DFT results

Formula, Space group, Functional, Bulk modulus B0 [GPa]
TiW2O8, C2/m, rVV10, 33
InAl2P2Bi, Cm, DFT (LDA), 67
Mg2BC2, I4/mmm, rev-vdW-DF2, 107
CdY2ScC, P4/mmm, DFT-PBEsol, 84
HfRhBi, F-43m, PET-OMAD-S (machine-learned potential), 134
SrLa2S2F4, I4/mmm, PET-MAD-S 1.6 (machine-learned potential), 89
AlPS4, I-4, DFT-PBEsol, 24
Cu2GaAl2, P-3m1, SevenNet-l3i5 (machine-learned potential), 100
GaAlNP, Cc, DFT-PBEsol, 127
In3GaTe4I4, P1, rVV10, 18
ordered Ga0.2Al0.8As, I-4m2, GFN1-xTB (tight binding), 65
Nb2PtCu, I4/mmm, PET-OMat-S (machine-learned potential), 181